Simulation summary

monoclinic In3AlN3Sb [Pm] by PBEsol => DOS within ~0.2 eV of EF 0.161 states/eV per atom
trigonal In2GaSbAs2 [P3m1], +0.8% [0001] uniaxial strain by PBE => DOS within ~0.2 eV of EF 0.073 states/eV per atom
BeSnCTe [I212121] by PBEsol (remark: doubtful) => DOS within ~0.2 eV of EF 0.177 states/eV per atom
orthorhombic Nb2VN3 [Immm], at 3 gigapascals by PBEsol => DOS within ~0.2 eV of EF 0.594 states/eV per atom, spin polarisation near the Fermi level 16.64 %, maximum site-projected spin moment 0.839 Bohr magnetons
tetragonal ordered Ta0.5Nb0.5Se4 [P422], +1.6% biaxial strain parallel to (001) by PBE => DOS within ~0.2 eV of EF 0.272 states/eV per atom, strain energy 4.249 meV/atom, average in-plane stress (σxx + σyy)/2 (tensile > 0) 1.823 GPa
CsCl-type MgPd by revPBE => DOS within ~0.2 eV of EF 0.423 states/eV per atom
TiRu [Pm-3m], on the lattice of TiCo by BLYP => DOS within ~0.2 eV of EF 0.281 states/eV per atom, average vF 7.019 10⁵ m/s
Be2MnCo [Fm-3m] by PBEsol => DOS within ~0.2 eV of EF 0.404 states/eV per atom, average vF 4.554 10⁵ m/s, spin polarisation near the Fermi level -26.80 %, maximum site-projected spin moment 2.602 Bohr magnetons
orthorhombic FeCoB [Ima2] by PBEsol => DOS within ~0.2 eV of EF 0.739 states/eV per atom, spin polarisation near the Fermi level -24.52 %, maximum site-projected spin moment 1.943 Bohr magnetons
RuCoAl2 [P4/mmm] by LDA => DOS within ~0.2 eV of EF 0.572 states/eV per atom, average vF 3.786 10⁵ m/s
FeCoNi [P3m1], -2% uniaxial strain along [0001] by LDA => DOS within ~0.2 eV of EF 1.666 states/eV per atom, average vF 2.145 10⁵ m/s, spin polarisation near the Fermi level -16.20 %, maximum site-projected spin moment 1.845 Bohr magnetons
cubic CoAl [P2_13], +1.5% biaxial strain parallel to (111) by PBEsol => DOS within ~0.2 eV of EF 0.815 states/eV per atom, strain energy 4.907 meV/atom, average in-plane stress (σxx + σyy)/2 (tensile > 0) 4.366 GPa
trigonal SrGe2Si2 [P-3m1] by PBE => DOS within ~0.2 eV of EF 0.234 states/eV per atom
SnSTe, 2D sheet by PBE (remark: doubtful) => DOS within ~0.2 eV of EF 0.243 states/eV per atom
monoclinic ZrPt2NiGe4 [Pm] by PBE => DOS within ~0.2 eV of EF 0.504 states/eV per atom
Co2FeAl [Cmmm] by PBEsol (remark: doubtful) => DOS within ~0.2 eV of EF 0.370 states/eV per atom, spin polarisation near the Fermi level 14.81 %
orthorhombic Zr2TiVSi4 [Pmm2] by LDA => DOS within ~0.2 eV of EF 0.515 states/eV per atom
TcN [P63/mmc] by optB88-vdW => DOS within ~0.2 eV of EF 0.651 states/eV per atom, average vF 5.332 10⁵ m/s
hexagonal ZrNbN2 [P-6m2], +3% biaxial strain parallel to (0001) by PBE => DOS within ~0.2 eV of EF 0.500 states/eV per atom, average vF 3.964 10⁵ m/s, strain energy 36.27 meV/atom, average in-plane stress (σxx + σyy)/2 (tensile > 0) 15.72 GPa
trigonal Mo2PtSe2Te4 [P3m1] by PBEsol => DOS within ~0.2 eV of EF 0.456 states/eV per atom
ScTiCu2 [P4/mmm], -2.4% biaxial strain in the (001) plane by PBEsol => DOS within ~0.2 eV of EF 1.113 states/eV per atom, average vF 2.407 10⁵ m/s, spin polarisation near the Fermi level 15.75 %, maximum site-projected spin moment 0.358 Bohr magnetons, strain energy 8.675 meV/atom, average in-plane stress (σxx + σyy)/2 (tensile > 0) -3.545 GPa
orthorhombic Pb3C2Ge [Imm2] by PBE => DOS within ~0.2 eV of EF 0.161 states/eV per atom
Co2NiFe [I4/mmm] by AM05 => DOS within ~0.2 eV of EF 1.001 states/eV per atom, average vF 3.046 10⁵ m/s, spin polarisation near the Fermi level -59.80 %, maximum site-projected spin moment 2.449 Bohr magnetons
tetragonal CuNi3Zn4 [I4/mmm], (001)-plane biaxial strain: +1.6%, cell clamped out of plane by PBEsol => DOS within ~0.2 eV of EF 0.409 states/eV per atom, strain energy 5.987 meV/atom, average in-plane stress (σxx + σyy)/2 (tensile > 0) 4.927 GPa
monoclinic Ti2TaVC4 [C2/m], (001)-plane biaxial strain: -4.5%, cell clamped out of plane by PW91 => DOS within ~0.2 eV of EF 0.331 states/eV per atom
TiTaVSi6 [P2], +1% biaxial strain in the (100) plane by PBEsol => DOS within ~0.2 eV of EF 0.308 states/eV per atom, strain energy 3.694 meV/atom, average in-plane stress (σxx + σyy)/2 (tensile > 0) 4.438 GPa
orthorhombic ordered Zr0.25Ti0.75Si0.5Ge0.5 [Pmm2] by optB88-vdW => DOS within ~0.2 eV of EF 0.462 states/eV per atom
tetragonal PtNiGe [I-4m2], -0.75% biaxial strain parallel to (001) by PBE => DOS within ~0.2 eV of EF 0.329 states/eV per atom, average vF 8.277 10⁵ m/s, strain energy 0.889 meV/atom, average in-plane stress (σxx + σyy)/2 (tensile > 0) -1.097 GPa
tetragonal Sr2CoVO6 [P4/mmm], at 16 gigapascals by LDA => DOS within ~0.2 eV of EF 0.420 states/eV per atom, spin polarisation near the Fermi level -68.75 %
tetragonal Cu3Al [P4/mmm], -3% [001] uniaxial strain by PBE => DOS within ~0.2 eV of EF 0.302 states/eV per atom, average vF 10.06 10⁵ m/s
hexagonal ZrMoSi [P-62m] by r²SCAN => DOS within ~0.2 eV of EF 1.014 states/eV per atom
fluorite-type CoSi2 [Fm-3m], -1.5% biaxial strain in the (111) plane, other dimensions held by r²SCAN => DOS within ~0.2 eV of EF 0.311 states/eV per atom, average vF 8.059 10⁵ m/s, average in-plane stress (σxx + σyy)/2 (tensile > 0) -7.525 GPa